Computed values

We ran RPBE on r2SCAN+rVV10 geometries on bare WC(0001), ending in W and found that its electron work function is 4.81 eV.
When C2H4 adsorbed on Rh(211) is calculated with r2SCAN+rVV10//rev-vdW-DF2 (remark: the same calculation in rev-vdW-DF2 missed its lab check on binding energies; the slab's lower magnetic state isn't used), the harmonic-oscillator adsorption free energy at 10 Pa, 200 °C is -0.69 eV, the harmonic-oscillator adsorption free energy at 10 Pa, 300 °C is -0.45 eV and the harmonic-oscillator adsorption free energy at 10 Pa, 400 °C is -0.22 eV.
When CH3CHCHC adsorbed on Si-terminated NbSi2(10-12) is calculated with r2SCAN+rVV10//rev-vdW-DF2 (remark: the same calculation in rev-vdW-DF2 missed its lab check), the formation energy relative to CH₄(g) and H₂(g) is 3.44 eV.
When wz-GaN:Zn,Ta with 33.3% Zn and 16.7% Ta as percentages of all cation sites (zero external stress, single Ga₂₄Zn₁₆Ta₈N₄₈ SQS cell, concerted ferroelectric switching via layered hexagonal geometry) is calculated with r2SCAN+rVV10, the average anion displacement relative to the cations is 1.216 Å and the effective anion charge averaged over the switching path is -3.01 e.
We ran r2SCAN+rVV10 on tricarbonyl(2,3-dimethylbutadiene)ruthenium adsorbed on Si(100)-(2×1), with one Cl on each dimer atom (coverage 0.85 per nm², intact) (remark: not checked against measurements) and found that its Ead (negative values indicate attraction to the surface) is -0.53 eV.
We ran HSE06 on r2SCAN geometries on an O atom (bonded to 4 Zn; 3.57 Å from the defect) (the higher in coupling of 2 such) at an O vacancy (charge 0; the missing O was bonded to 4 Zn; nearest metals Zn at 1.5 Å, Zn at 1.7 Å, Zn at 2.0 Å, Zn at 2.1 Å and Zn at 2.8 Å) in amorphous gallium-zinc oxide (1:5 Ga:Zn) (remark: such values missed their lab check; a learned potential made the glass) and found that its oxygen-17 quadrupolar coupling C_Q is 0.91 MHz.
We ran B3LYP-D4/C-PCM on the aqueous cleavage of the Si-N bond of Si(NH2)3-NHSiH3 (a cluster model of silicon nitride) by acetic acid (microsolvated by 3 extra waters, 1 mol/L etchant, associative route) (remark: this method missed its lab check; probably overstates the barrier, as another protonated group would leave first; ωB97M-V's Si-N barriers are far below those from measured etch rates) and found that its ΔG at 25 °C from the lower to the upper of the two points defining the ωB97M-V barrier is 86.3 kJ mol⁻¹.
We ran HSE06 on r2SCAN geometries on an H atom (of a hydroxyl; nearest O at 0.995 and 1.67 Å; its O has Zn at 2.10 Å (which has 4 O), In at 2.19 Å (6 O), In at 2.19 Å (5 O)) at interstitial H (charge -1; as a hydroxyl; nearest metals In at 2.6 Å, Zn at 2.7 Å, In at 2.7 Å, In at 2.7 Å and In at 2.8 Å) in a-In–Ga–Zn–O with cation ratio In:Ga:Zn = 2:1:2 (remark: such values missed their lab check, which had only other elements; a learned potential made the glass; it may ionize in a larger cell; metals trap two of the electrons, and in HSE06 such forms are almost never as stable as charge +1; includes a lasting rearrangement of the glass) and found that its NQCC C_Q for ²H is 0.201 MHz and its quadrupole asymmetry parameter η is 0.07.
We ran r2SCAN-D4//ωB97X-D3(BJ) on the reaction Ni(OH)₂(g) → Ni(OH)(g) + OH(g) (remark: not checked against measurements) and found that its 0 K bond dissociation energy is 4.22 eV.
We ran LAK + Boltzmann transport with a constant relaxation time on Zr₂NiP₂ (P6₃/mmc, hexagonal) (after r2SCAN structural relaxation) (remark: the same calculation in r2SCAN missed its lab check on Hall coefficients for a constant mean free path) and found that its ordinary low-field Hall coefficient RH for B ∥ a at 295 K (negative for electrons) is -28.8 ×10⁻¹⁰ m³/C, its ordinary part of the weak-field Hall coefficient at 295 K for H//c (RH < 0 if electron-like) is -20.3 ×10⁻¹⁰ m³/C and its directional mean of the ordinary Hall coefficient for ωcτ ≪ 1 at 295 K (RH < 0 for electrons) is -26.0 ×10⁻¹⁰ m³/C.
When the elementary step CH₃C(CH₂)NC(CH₃)N* → CH₃C(CH)NC(CH₃)N* + H* at the Al/Ni-terminated (110) surface of NiAl is calculated with RPBE//rev-vdW-DF2, the transition-state energy relative to the adsorbed reactant is 1.07 eV.
We ran DFT (PBEsol) on the band of the bend of OH bonded to two Hf (the lower in wavenumber of 2 such; 2 modes per cell) at the reacting site before the step O-H* + Hf(OMe)4 → O-Hf(OMe)3* + MeOH on hydroxylated m-HfO₂(-111) with 2.3 terminal and 2.3 bridging OH groups per nm² (slab model with a cell area of 1.3 nm²) (remark: such values missed their lab check in r2SCAN+rVV10) and found that its intensity-weighted mean harmonic frequency is 1015 1/cm.
When the gas-phase EI fragmentation pathway RuH(CO)₂ + e⁻ → Ru(CO)₂ + H⁺ + 2e⁻ is calculated with PBE0-D3(BJ)//ωB97X-D3(BJ) (remark: not checked against measurements), the minimum energy thermochemically required for the reaction at 0 K is 16.28 eV.
We ran r2SCAN+rVV10 on Mg adatom on free-standing 1L 1H-MoSe₂ with a MoSe6 nanopore (one Mo and all six Se bonded to it absent) (remark: not checked against measurements; the empty opening is metastable; the atom falls into the opening, which then holds it; a hop in from further out wasn't calculated; leaving the opening costs more) and found that its Eb for penetration through the sheet, from the landing site is 0.00 eV.
When an O atom (bonded to C and Si, and to Ru of the surface) of intact adsorbed SiMe3(OMe) on pristine ruthenium (0001) substrate (coverage = 0.99/nm2) is calculated with r2SCAN ΔSCF on r2SCAN+rVV10 geometries (remark: its lab check passed, but had no case like this), the O 1s binding energy (referenced to the Fermi level, calibrated to one measured line) is 532.56 eV.
When the dissociation of adsorbed SiFN(CH₃)₂ into adsorbed N(CH₃)₂ and SiF on the Si-terminated (112) surface of tetragonal WSi₂ is calculated with RPBE//rev-vdW-DF2 (remark: the surface itself rearranges), the transition-state energy relative to the adsorbed reactant is 0.03 eV.